Calculated properties

Q: What does r2SCAN give for NaYCu2Sb2 in P-3m1?
A: The atomic volume is 23.1 A^3/atom.